First-principles data

Compound & Space group & Method & Remark & K$_{0}$ [GPa] \\
\hline
trigonal ordered Cd$_{0.125}$Hg$_{0.125}$Zn$_{0.75}$Te & P3m1 & DFT (PBEsol) & - & 47 \\
monoclinic ZnPbBiSb & Cc & DFT (PBEsol) & - & 38 \\
cubic ScIrCoAl & F$\bar{4}$3m & hybrid DFT (HSE06) & - & 187 \\
monoclinic BiSbTe$_{2}$I$_{2}$ & Pm & rVV10 & - & 24 \\
rhombohedral Rb$_{3}$YCl$_{6}$ & R$\bar{3}$ & PET-MAD-S 1.6 (machine-learned potential) & - & 14 \\
tetragonal Mn$_{2}$GeTe$_{4}$ & I$\bar{4}$2m & DFT (r2SCAN) & doubtful: it relaxed to a cell whose proportions differ from the given one's by over 8% & 25 \\
Sc2GaN3 & P-3m1 & DFT (PBEsol) & - & 217 \\
trigonal ordered Cs$_{0.5}$K$_{0.5}$RbTe & P$\bar{3}$m1 & DFT (PBEsol) & - & 14 \\
NaNbS3 & R-3 & SOGGA11 & - & 37 \\
trigonal Al$_{5}$InAs$_{6}$ & P$\bar{3}$1m & DFT (PBEsol) & - & 85 \\
trigonal SrMgCu$_{2}$Si$_{2}$ & P$\bar{3}$m1 & DFT (PBEsol) & - & 77 \\
rhombohedral CuInSn & R$\bar{3}$m & DFT (PBEsol) & - & 73 \\